Simulation summary

Mg at the Σ7 (321)[-111] symmetric tilt grain boundary in bcc Mo, substituting for Mo 2.0 Å from the boundary plane, one solute atom per 0.93 nm²; DFT (r2SCAN) (remark: this method missed its lab check); segregation energy relative to a substitutional site in bulk Mo (negative = favorable segregation): -0.09 eV